DFT results

Calculations on Cd_In-substituted γ-InSe (R3m) at an Cd fraction of 3.12% on the In site, 5.3×10²⁰ cm⁻³ (bulk vdW solid, neutral dopant array, site coordinated by 3 Se plus 1 In in the lower half of the layer (z), undoped-host lattice parameters from r2SCAN+rVV10, site point group 3m, SOC off) with r²SCAN on r²SCAN+rVV10 geometries (remark: not checked against measurements; another form is close in energy, and other methods may prefer it) yield a Fermi level below the valence band edge (undoped host with as many holes in rigid bands) of 0.312 eV and a density of states at the Fermi level (undoped host with as many holes in rigid bands) of 2.9e+21 per eV per cm³. With HSE06 on r²SCAN geometries, we obtain for ZnSe (F-43m) with 6.25% of the Se atoms replaced by As (1.4×10²¹ cm⁻³) (periodically doped with neutral impurities, r2SCAN cell parameters from before doping, excluding SOC) (remark: not checked against measurements) a Fermi level below the valence band edge of 0.167 eV and a Fermi level below the conduction band edge of 2.357 eV.